* RhPt2B [Pmmn, No. 59], (100) face, film thickness 8.3 Å: WC (remark: doubtful: it includes the strain energy of another functional's geometry) surface energy γ 2.09 J/m2
* indium monoantimonide [P4_2/mnm, No. 136], (101) face, film thickness 12.0 Å: hybrid DFT (HSE06) calculated energy gap 1.16 eV; vs measured: bulk InSb (ZnS type, F-43m): band gap = 0.17 eV (298 K)
* B2 TiRu [Pm-3m, No. 221], Si_{Ti}, 1/16 substitution: DFT (r2SCAN) density of states N(E) averaged over approximately E_F ± 0.4 eV 0.221 states/eV per atom
* Sr3CaPd4P4 [Pmm2, No. 25]: DFT (r2SCAN) density of states N(E) averaged over approximately E_F ± 0.4 eV 0.445 states/eV per atom, VRH shear modulus G 36.05 GPa, Young's modulus (Voigt–Reuss–Hill average) 94.33 GPa, Voigt-Reuss-Hill Poisson ratio ν_VRH 0.308, longitudinal wave speed c_L in a polycrystal 4.872 km s⁻¹, S-wave velocity of the polycrystalline material 2.565 km s⁻¹
* RhAu4, (101) slab, around 10 Å thick, {531} surface in the parent cubic setting, substitutional Ag on the outermost Au sites: hybrid DFT (HSE06) calculated energy gap 0.00 eV
* BaIrIn2 [Cmcm, No. 63], (001) face, film thickness 4.0 Å: HSE03+SOC calculated energy gap 0.00 eV
* Y3Rh8Ga [Cm, No. 8]: hybrid DFT (HSE06) density of states N(E) averaged over approximately E_F ± 0.4 eV 0.657 states/eV per atom
* Ta2WCo9 [P-3m1, No. 164], (0001) face, film thickness 12.4 Å: DFT (r2SCAN) (remark: doubtful: it includes the strain energy of another functional's geometry) surface energy γ 2.98 J/m2
* CdZn5Se4TeS [P3, No. 143]: DFT (PBEsol) formation energy -0.61 eV per atom
* Ga3AlP2Sb2 [P3m1, No. 156], P_{Al}^{0}, 32 atoms/cell: DFT (PBEsol) density of states N(E) averaged over approximately E_F ± 0.4 eV 0.207 states/eV per atom
* TiAgAl2 [I-4m2, No. 119]: EAM (force field) (remark: doubtful: it relaxed to a cell whose proportions differ from the given one's by over 8%) elastic tensor component C44 29.19 GPa, Voigt-Reuss-Hill Poisson ratio ν_VRH 0.385, longitudinal wave speed c_L in a polycrystal 4.653 km s⁻¹, S-wave velocity of the polycrystalline material 2.011 km s⁻¹, Debye temperature from elastic constants 261.4 K
* BaNiRuGe2 [I-4m2, No. 119], (100) face, film thickness 8.1 Å: DFT (PBEsol) vacuum work function 3.53 eV
* Ti3Ru2Cu [P4/mmm, No. 123]: vdW-DF-C09 calculated energy gap 0.00 eV
* Mg2Ge [P-62m], (10-10) surface, 12.3 Å film: DFT (r2SCAN) vacuum work function 3.59 eV
* MgIr2In [Fm-3m, No. 225], (110) face, film thickness 8.9 Å: hybrid DFT (HSE06) (remark: doubtful) density of states N(E) averaged over approximately E_F ± 0.2 eV 0.398 states/eV per atom
* ZrAg5 [C2/m, No. 12], Au_{Ag} (next to 12 Ag), 1/30 substitution: PET-OMAD-S (machine-learned potential) substitution energy -0.10 eV
* cadmium(II) selenide [Pmmn, No. 59], (100) face, film thickness 6.5 Å: MACE-MPA-0 (machine-learned potential) surface energy γ 0.25 J/m2
* TaWSi4 [P4/mmm, No. 123], (101) face, film thickness 12.0 Å: r²SCAN+SOC surface energy γ 2.24 J/m2
* Nb2RuSi2 [P4/mbm, No. 127], (100) face, film thickness 6.1 Å: DFT (r2SCAN) vacuum work function 4.41 eV
* SrScPt2In [I-4m2, No. 119], V_{Sc}^{0}, 25 atoms/cell: hybrid DFT (HSE06) density of states N(E) averaged over approximately E_F ± 0.4 eV 0.480 states/eV per atom
* Mn6FeGaN2 [Fm-3m], neutral Ga vacancy, 40-atom cell: DFT (PBEsol) (remark: doubtful) density of states N(E) averaged over approximately E_F ± 0.4 eV 0.998 states/eV per atom, spin polarization ratio near the Fermi energy -6.92 %, net spin magnetic moment per cell 4.023 μB, largest single-site spin moment (m_max) 2.642 μB
* NbVO5 [Pnma, No. 62], Cd_{V}, 1/4 substitution: DFT (PBEsol) net spin magnetic moment per cell 3 μB, largest single-site spin moment (m_max) 0.941 μB
* A15 trichromium silicide, Co_{Cr}, 1/24 substitution: revTPSS (remark: doubtful: it includes the strain energy of another functional's geometry) substitution energy 0.74 eV
* MnCo3Al2 [P4/mmm], (101) surface, 10.7 Å film: DFT (PBEsol) density of states N(E) averaged over approximately E_F ± 0.2 eV 0.674 states/eV per atom, spin polarization ratio near the Fermi energy 27.89 %, largest single-site spin moment (m_max) 3.049 μB